Calculated properties

compound, case, method, result
"Ta(NtBu)(NEt2)3 adsorbed on chlorinated monoclinic HfO2(-111), with 2.3 terminal Cl and 6.9 bridging Cl per nm²", "not dissociated, surface concentration 0.57E14 cm-2", r2SCAN+rVV10, shortest nonbonded distance from adsorbate H to surface Cl 2.71 Å; largest change in Ta-N bond length on adsorption -0.011 Å
HNMe2 adsorbed on α-cristobalite SiO2(101) with 4.9 Cl per nm², "not dissociated, surface concentration 0.61E14 cm-2", r2SCAN+rVV10, shortest nonbonded distance from adsorbate H to surface Cl 2.85 Å